DFT results

Task: estimate the Tersoff (force field) result for Si3C5 (No. 215).
Answer: mixing energy relative to Si and C in the Fd-3m structure 89.14 meV atom⁻¹